Au(111) bonded to OsB₂(210) (ruthenium diboride type)
functional: r²SCAN+rVV10
interface spacing: 1.61 Å